Q: What does DFT (r2SCAN) give for a Li_i center in Ti2AlC (P63/mmc, No. 194) (remark: a structure wasn't relaxed in its final electronic state)?
A: The net Bader charge of lithium is 0.77 e, the Li magnetic moment is 0 μB, the V_rel is 8.8 Å3, the shortest Li-Al interatomic distance is 2.22 angstrom and the shortest Li-Ti interatomic distance is 2.86 angstrom.

Task: estimate the DFT (r2SCAN) result for vacancy-assisted Li migration in TiSi2 (Cmcm, No. 63) (on the Si site, paired with a V_Si, axes a < c < b).
Answer: Q_Bader(Li), lowest-energy state 0.82 e, local magnetic moment on Li in the most stable configuration 0 μB, relaxation volume in the lowest-energy state -2.8 Å3, shortest Li–Si interatomic distance in the most stable configuration 2.49 angstrom and shortest Li–Ti interatomic distance in the most stable configuration 2.73 angstrom

Q: What does DFT (r2SCAN) give for Na on Zn's site next to interstitial Li in wurtzite ZnO (P63mc) (charge 0, atom: Li with 3 O at 1.87 to 1.94 Å, 1 Na at 2.41 Å and 5 Zn at 2.43 to 2.52 Å, part of the defect)?
A: The ground-state partial charge on lithium from Bader analysis is 0.83 e.